{"compound": "Ti2I3Br3", "space_group": "P-62m", "method": "HSE06", "calculated energy band gap [eV]": 2.26}
{"compound": "Cu₂O₃Ra₂", "space_group": "C2/m", "method": "HSE06", "calculated energy band gap [eV]": 3.09}
{"compound": "B₂Cu₂O₆Zn", "space_group": "P2₁/c", "method": "HSE06", "calculated energy band gap [eV]": 3.98}
{"compound": "CoF₆KSc", "space_group": "P312", "method": "HSE06", "calculated energy band gap [eV]": 5.22}